DFT results

Y6Al2N (space group Fm-3m) | r2SCAN | elastic shear modulus: 44.7 GPa | Young's modulus of elasticity: 109 GPa | transverse contraction ratio: 0.22 | mass density: 4.50 g/cm^3 | modulus of hydrostatic compression: 64.0 GPa | elastic anisotropy (universal index): 0.14
intermetallic Y4IrIn (space group F-43m) | r2SCAN | elastic shear modulus: 31.8 GPa | Young's modulus of elasticity: 82.4 GPa | transverse contraction ratio: 0.30 | mass density: 6.87 g/cm^3 | modulus of hydrostatic compression: 67.9 GPa | elastic anisotropy (universal index): 0.03
CaV(BO3)2 (space group P-1) | r2SCAN+U | elastic shear modulus: 57.9 GPa | Young's modulus of elasticity: 152 GPa | transverse contraction ratio: 0.31 | mass density: 3.37 g/cm^3 | modulus of hydrostatic compression: 125 GPa | elastic anisotropy (universal index): 1.9
bismuth selenide BiSe2 (space group C2/m) | r2SCAN+rVV10 | elastic shear modulus: 15.2 GPa | Young's modulus of elasticity: 39.2 GPa | transverse contraction ratio: 0.29 | mass density: 7.29 g/cm^3 | modulus of hydrostatic compression: 28.8 GPa | elastic anisotropy (universal index): 2.4
intermetallic Ag2Al (space group Cm) | r2SCAN | elastic shear modulus: 38.3 GPa | Young's modulus of elasticity: 103 GPa | transverse contraction ratio: 0.34 | mass density: 8.10 g/cm^3 | modulus of hydrostatic compression: 107 GPa | elastic anisotropy (universal index): 0.14; vs experiment: Ag2Al (Mg type (hP2), P63/mmc): density 8.12 g/cm³
C12H32N2O20P4Sn6 (space group P-1) | r2SCAN+rVV10 | elastic shear modulus: 13.5 GPa | Young's modulus of elasticity: 34.4 GPa | transverse contraction ratio: 0.27 | mass density: 2.90 g/cm^3 | modulus of hydrostatic compression: 23.1 GPa | elastic anisotropy (universal index): 1.6
intermetallic Sr2Mg15Al2 (space group R-3m) | r2SCAN | elastic shear modulus: 29.6 GPa | Young's modulus of elasticity: 69.8 GPa | transverse contraction ratio: 0.18 | mass density: 2.10 g/cm^3 | modulus of hydrostatic compression: 36.4 GPa | elastic anisotropy (universal index): 0.05
BaTe4O9 (space group C2/c) | r2SCAN | elastic shear modulus: 18.5 GPa | Young's modulus of elasticity: 47.0 GPa | transverse contraction ratio: 0.27 | mass density: 5.48 g/cm^3 | modulus of hydrostatic compression: 32.1 GPa | elastic anisotropy (universal index): 2.0
MnV5(PO4)6 (space group P1) | r2SCAN+U | elastic shear modulus: 39.5 GPa | Young's modulus of elasticity: 108 GPa | transverse contraction ratio: 0.36 | mass density: 3.39 g/cm^3 | modulus of hydrostatic compression: 122 GPa | elastic anisotropy (universal index): 1.9
Sc2HfRu3Si3 (space group Amm2) | r2SCAN | elastic shear modulus: 108 GPa | Young's modulus of elasticity: 270 GPa | transverse contraction ratio: 0.25 | mass density: 7.85 g/cm^3 | modulus of hydrostatic compression: 179 GPa | elastic anisotropy (universal index): 0.50
intermetallic Dy4FeGa12 (space group Im-3m) | r2SCAN | elastic shear modulus: 55.9 GPa | Young's modulus of elasticity: 137 GPa | transverse contraction ratio: 0.23 | mass density: 8.27 g/cm^3 | modulus of hydrostatic compression: 84.5 GPa | elastic anisotropy (universal index): 0.01
hafnium tantalum telluride HfTa2Te6 (space group C2/m) | r2SCAN+rVV10 | elastic shear modulus: 21.4 GPa | Young's modulus of elasticity: 52.1 GPa | transverse contraction ratio: 0.22 | mass density: 8.53 g/cm^3 | modulus of hydrostatic compression: 28.5 GPa | elastic anisotropy (universal index): 1.7
intermetallic HfMn2 (space group R-3m) | r2SCAN | elastic shear modulus: 93.9 GPa | Young's modulus of elasticity: 193 GPa | transverse contraction ratio: 0.03 | mass density: 10.3 g/cm^3 | modulus of hydrostatic compression: 68.2 GPa | elastic anisotropy (universal index): 0.07
intermetallic TaWCr4 (space group F-43m) | r2SCAN | elastic shear modulus: 76.9 GPa | Young's modulus of elasticity: 211 GPa | transverse contraction ratio: 0.37 | mass density: 11.9 g/cm^3 | modulus of hydrostatic compression: 276 GPa | elastic anisotropy (universal index): 0.58
Y8SbP3Te4 (space group R-3m) | r2SCAN+rVV10 | elastic shear modulus: 47.5 GPa | Young's modulus of elasticity: 118 GPa | transverse contraction ratio: 0.24 | mass density: 5.60 g/cm^3 | modulus of hydrostatic compression: 74.5 GPa | elastic anisotropy (universal index): 0.85
intermetallic Hf3Cu (space group P4/mmm) | r2SCAN | elastic shear modulus: 54.0 GPa | Young's modulus of elasticity: 141 GPa | transverse contraction ratio: 0.30 | mass density: 12.8 g/cm^3 | modulus of hydrostatic compression: 119 GPa | elastic anisotropy (universal index): 0.26